1. cubic Cr₃Co in Pm-3n, cubic, (111) surface, terminated by half a plane of Cr over Co: DFT (r2SCAN) surface energy σ 2.59 J m⁻²
2. monoclinic Sr₂Ca(BO₃)₂ in C2/m, monoclinic, (001) surface, terminated by Sr over 2 O: DFT (r2SCAN) surface energy σ 0.61 J m⁻²
3. rhombohedral Sr₃CaMnO₆ in R-3c, rhombohedral, (01-12) surface, terminated by half a plane of SrCa over O: r²SCAN+U surface energy σ 1.50 J m⁻²
4. tetragonal Cu₂MgGeTe₄ in I-42m, tetragonal, (101) surface, terminated by half a plane of Mg over Te: r²SCAN+rVV10 surface energy σ 0.56 J m⁻²
5. monoclinic Cu₂ZrTe₂Se in C2/m, monoclinic, (40-1) surface, terminated by Te over Cu and Te: DFT (r2SCAN) surface energy σ 0.23 J m⁻²
6. Zr4NiP in P4/mcc, (100) surface, ending in half a plane of P over Zr: DFT (r2SCAN) surface energy σ 1.85 J m⁻²
7. orthorhombic C₂H₂AgClN₂S₂ in P2₁2₁2₁, orthorhombic, (010) surface, terminated by H (out of NH) over Cl, S, AgC, N (out of NH) and C: r²SCAN+rVV10 surface energy σ 0.30 J m⁻²
8. Ag2NiCr3Se8 in R-3m, (0001) surface, ending in half a plane of Ni over Ag: DFT (r2SCAN) surface energy σ 0.62 J m⁻²
9. La3VO5(OH)3 in P21/m, (12-1) surface, ending in H (out of VOH) over O, H, O2H, O, VO (out of VOH) and La: r²SCAN+U surface energy σ 0.65 J m⁻²
10. monoclinic NiPSe₃ in C2/m, monoclinic, (001) surface, terminated by 3 Se over P: r²SCAN+rVV10 surface energy σ 0.15 J m⁻²
11. tetragonal CaNi₂Si₂ in I4/mmm, tetragonal, (001) surface, terminated by half a plane of Ca over Si: DFT (r2SCAN) surface energy σ 1.47 J m⁻²
12. Bi4As2Se3 in P-3m1, (0001) surface, ending in Se over Bi: r²SCAN+rVV10 surface energy σ 0.16 J m⁻²
13. K3FeO3 in C2/m, (110) surface, ending in O over K: r²SCAN+U surface energy σ 0.47 J m⁻²
14. orthorhombic In₂TiO₅ in Pnma, orthorhombic, (001) surface, terminated by O over O and Ti: DFT (r2SCAN) surface energy σ 1.39 J m⁻²
15. polar orthorhombic ZrO₂, (110) surface, terminated by 2 O over O: DFT (r2SCAN) surface energy σ 1.66 J m⁻² [observed: ZrO2 (monoclinic, P21/c): mean surface energy = 3.4 J/m² (surface enthalpy, anhydrous surface, averaged over facets, calorimetry on nanoparticles)]
16. tetragonal LaPdSiN in P4/nmm, tetragonal, (111) surface, terminated by Si over LaN: DFT (r2SCAN) surface energy σ 1.13 J m⁻²
17. orthorhombic SnP₄O₁₂ in Pbcn, orthorhombic, (001) surface, terminated by O (out of 3 O) over O, O, half a plane of P, P, O, 2 O (out of 3 O) and Sn: DFT (r2SCAN) surface energy σ 0.72 J m⁻²
18. monoclinic GdTa₃O₉ in P2₁/m, monoclinic, (001) surface, terminated by 2 O over Gd: DFT (r2SCAN) surface energy σ 1.64 J m⁻²
19. monoclinic CrV₃O₉ in C2/c, monoclinic, (100) surface, terminated by half a plane of Cr over O: r²SCAN+U surface energy σ 0.89 J m⁻²
20. rhombohedral Sc₄S in R-3m, rhombohedral, (0001) surface, terminated by Sc over Sc and S: DFT (r2SCAN) surface energy σ 1.12 J m⁻²
21. monoclinic Y₂Mo₃Si₄ in P2₁/c, monoclinic, (100) surface, terminated by Si over Y: DFT (r2SCAN) surface energy σ 1.62 J m⁻²
22. monoclinic C₄H₁₆I₄N₂O₂Pb in P2₁/c, monoclinic, (001) surface, terminated by I (out of HI) over H, H (out of HI) and H: r²SCAN+rVV10 surface energy σ 0.23 J m⁻²
23. calcium ferrite-type CaAl2O4 in Pnma, (001) surface, ending in O over CaO: DFT (r2SCAN) surface energy σ 1.65 J m⁻²
24. orthorhombic Ta₂C in Pnnm, orthorhombic, (010) surface, terminated by Ta over C: DFT (r2SCAN) surface energy σ 3.75 J m⁻²